Computed values

LiAgCuTaTe4 [P222, no. 16] by GGA-PBEsol (remark: doubtful) => atomic volume 29.8 Å³/atom